Simulation summary

| Crystal | Case | Theory | Remark | Result |
|---|---|---|---|---|
| amorphous InGaZnO_x (In/Ga/Zn molar ratio 5/1/6) | Zn atom (bonded to 4 O; 3.52 Å from the defect) at an O vacancy (charge +2; the missing O was bonded to 1 In, 1 Ga and 2 Zn; nearest metals In at 2.2 Å, Zn at 2.6 Å, Zn at 2.8 Å, Ga at 2.9 Å and Zn at 3.0 Å) | HSE06 on r2SCAN geometries | such values missed their lab check; a learned potential made the glass; the structure isn't a minimum in HSE06 | quadrupole coupling C_Q of ⁶⁷Zn 33.0 MHz |
| indium zinc oxide (amorphous, 1 In per 1 Zn) | Zn atom (bonded to 4 O at 1.90 to 2.03 Å), quenched, defect-free, sample ID 2 | DFT-r2SCAN | such values missed their lab check; a learned potential made the glass | quadrupole coupling C_Q of ⁶⁷Zn 14.7 MHz; field-gradient asymmetry η 0.58 |
| amorphous InGaZnO_x (In/Ga/Zn molar ratio 1/3/2) | Zn atom (neighbours O at 1.92, 1.96 and 1.98 Å; H at 1.76 Å; nearest metal Ga at 2.96 Å; 1.76 Å from the defect) at interstitial H (charge -1; as H on metal; nearest metals Zn at 1.8 Å, In at 1.8 Å, Ga at 2.6 Å, Zn at 2.9 Å and Zn at 3.0 Å) | HSE06 on r2SCAN geometries | such values missed their lab check; a learned potential made the glass; usually not the lowest form at this charge | quadrupole coupling C_Q of ⁶⁷Zn 29.3 MHz; field-gradient asymmetry η 0.61 |
| amorphous In-Ga-Zn oxide (In:Ga:Zn = 1:2:1) | Zn atom (bonded to 4 O; 3.97 Å from the defect) at an O vacancy holding one H (charge -1; as H on metal; the missing O was bonded to 1 In, 2 Ga and 1 Zn; nearest metals Ga at 1.6 Å, In at 1.8 Å, Ga at 2.1 Å, Zn at 2.6 Å and Zn at 3.6 Å) | DFT-r2SCAN | such values missed their lab check; a learned potential made the glass; metals trap two of the electrons, and in HSE06 such forms are almost never as stable as charge +1 | quadrupole coupling C_Q of ⁶⁷Zn 16.5 MHz; field-gradient asymmetry η 0.54 |
| amorphous InGaZnO_x (In/Ga/Zn molar ratio 1/3/6) | Zn atom (bonded to 5 O at 1.99 to 2.25 Å), quenched, defect-free, sample ID 2 | HSE06 on r2SCAN geometries | such values missed their lab check; a learned potential made the glass | quadrupole coupling C_Q of ⁶⁷Zn 13.9 MHz |
| indium zinc oxide (amorphous, 1 In per 5 Zn) | Zn atom (bonded to 5 O; 3.57 Å from the defect) at an O vacancy (charge +2; the missing O was bonded to 3 In and 2 Zn; nearest metals In at 2.5 Å, In at 2.5 Å, Zn at 2.5 Å, In at 2.6 Å and Zn at 2.7 Å) | LAK on r2SCAN geometries | such values missed their lab check; a learned potential made the glass; the sign means little, as η is near 1 | quadrupole coupling C_Q of ⁶⁷Zn -16.9 MHz |
| amorphous In-Ga-Zn oxide (In:Ga:Zn = 2:1:2) | Zn atom (bonded to 4 O; 3.27 Å from the defect) at interstitial H (charge -1; as H on metal; nearest metals Zn at 1.6 Å, Zn at 1.7 Å, Ga at 2.8 Å, Zn at 3.3 Å and Ga at 3.3 Å) | HSE06 on r2SCAN geometries | such values missed their lab check; a learned potential made the glass; usually not the lowest form at this charge | quadrupole coupling C_Q of ⁶⁷Zn 26.0 MHz |
| amorphous InGaZnO_x (In/Ga/Zn molar ratio 4/2/3) | Zn atom (bonded to 4 O; 2.78 Å from the defect) at interstitial H (charge -1; as a hydroxyl; nearest metals In at 2.6 Å, In at 2.8 Å, Zn at 2.8 Å, In at 2.9 Å and Zn at 3.0 Å) | DFT-r2SCAN | such values missed their lab check; a learned potential made the glass; it may ionize in a larger cell; metals trap two of the electrons, and in HSE06 such forms are almost never as stable as charge +1; the sign means little, as η is near 1 | quadrupole coupling C_Q of ⁶⁷Zn 19.6 MHz; field-gradient asymmetry η 0.92 |
| amorphous In-Zn oxide (In:Zn = 2:1) | Zn atom (bonded to 5 O; 3.92 Å from the defect) at an O vacancy (charge +2; the missing O was bonded to 1 In and 3 Zn; nearest metals Zn at 2.0 Å, Zn at 2.0 Å, Zn at 2.3 Å, In at 2.7 Å and In at 3.3 Å) | HSE06 on r2SCAN geometries | such values missed their lab check; a learned potential made the glass | quadrupole coupling C_Q of ⁶⁷Zn 8.3 MHz |
| indium zinc oxide (amorphous, 1 In per 2 Zn) | Zn atom (bonded to 4 O at 1.96 to 1.99 Å) (the higher in coupling of 2 such), quenched, defect-free, sample ID 1 | HSE06 on r2SCAN geometries | such values missed their lab check; a learned potential made the glass | quadrupole coupling C_Q of ⁶⁷Zn 18.6 MHz |
| low-density a-InGaZnO$_{4}$ (ρ = 4.75 g/cm³) | Zn atom (bonded to 4 O at 1.90 to 2.17 Å), quenched, defect-free, sample ID 8 | r2SCAN with semicore states | such values missed their lab check; a learned potential made the glass | quadrupole coupling C_Q of ⁶⁷Zn 35.7 MHz |
| amorphous InGaZnO_x (In/Ga/Zn molar ratio 1/1/2) | Zn atom (bonded to 5 O; to 4 O without the defect; 2.92 Å from the defect) at interstitial H (charge +1; as a hydroxyl; nearest metals Zn at 2.5 Å, Zn at 2.6 Å, Zn at 2.6 Å, Zn at 2.9 Å and Zn at 3.0 Å) | LAK on r2SCAN geometries | such values missed their lab check; a learned potential made the glass; includes a lasting rearrangement of the glass | quadrupole coupling C_Q of ⁶⁷Zn -19.4 MHz |